Calculated properties

ScIn₇ in #225 / r2SCAN meta-GGA / volume 24.6 Å³ per atom
Co₂Pd₂Cu in #92 / r2SCAN meta-GGA / magnetic moment 0.87 μB per atom
Sr2SnWO6 in P21, no spin / r²SCAN+U / formation energy -2.52 eV per atom
paraelectric BaAl₂O₄ / r2SCAN meta-GGA / density 4.07 g/cm³ / energy above competing phases -20 meV/atom / cohesive energy 6.26 eV/atom; vs experiment: BaAl2O4 (P63): density 3.99 g/cm³
Sr₄CaPtCd₂ in #69 / r2SCAN meta-GGA / formation energy -0.45 eV per atom
Rb2SF6 in C2/m / r2SCAN meta-GGA / magnetic moment 0.00 μB per atom
Be2MoSi2N5 in P3m1 / r2SCAN meta-GGA / density 4.26 g/cm³ / energy above competing phases 253 meV/atom / cohesive energy 5.62 eV/atom / states at Fermi level 0.11 per eV per atom
NaMgZr₂F₁₁ in #12 / r2SCAN meta-GGA / volume 14.0 Å³ per atom
PbThO₃ in #129 / r²SCANh / computed least direct gap 3.52 eV / density 9.39 g/cm³ / energy above competing phases 22 meV/atom
LaScAs₂ in #166 / DFT (PBE) / ratio of the density of states at the Fermi level to its mean on the emptier side 0.37 / mean density of states on the emptier side 0.34 per eV per atom
ThCoSi in I41md / r2SCAN meta-GGA / formation energy -0.61 eV per atom
CsFeSnF₆ in #216 / r²SCAN+U / magnetic moment 0.00 μB per atom
CeFe₄Ni₈ in #139 / r2SCAN meta-GGA / density 8.64 g/cm³ / cohesive energy 4.77 eV/atom / states at Fermi level 0.781 per eV per atom
CuMn₅O₈ in #119 / r2SCAN meta-GGA / density 5.15 g/cm³ / energy above competing phases 36 meV/atom / cohesive energy 4.94 eV/atom / states at Fermi level 0.23 per eV per atom
Mg₅Be₂B₁₂ in #191 / DFT (PBE) / formation energy -0.12 eV per atom
La₃IrSi in #26 / DFT (PBE) / volume 27.2 Å³ per atom